Calculated properties

When a single Cr adatom at an A step (with a square microfacet) of Pd(111) is calculated with PBEsol (remark: the same calculation in r2SCAN+rVV10 missed its lab check on metal adatoms), the energy change on adsorbing a free atom at the step's foot (negative if bound) is -4.384 eV.